Calculations on BaSbI [Cmcm] with r2SCAN+rVV10 yield a NN Sb–Sb separation of 3.17 Å and a Ba–I nearest-neighbor distance of 3.49 Å.
Calculations on PbCuAsS3 [Pmn2_1] with r2SCAN yield a Cu–S nearest-neighbor distance of 2.26 Å, an As–S nearest-neighbor distance of 2.27 Å and a Pb–S nearest-neighbor distance of 2.81 Å.
Calculations on TiNbIr2 [P4/mmm] with r2SCAN yield a Ti–Ir nearest-neighbor distance of 2.62 Å and a Nb–Ir nearest-neighbor distance of 2.87 Å.
With r2SCAN, we obtain for YNi2GeSi [I4mm] a Ni–Si nearest-neighbor distance of 2.27 Å, a Ni–Ge nearest-neighbor distance of 2.35 Å and an Y–Ge nearest-neighbor distance of 3.07 Å.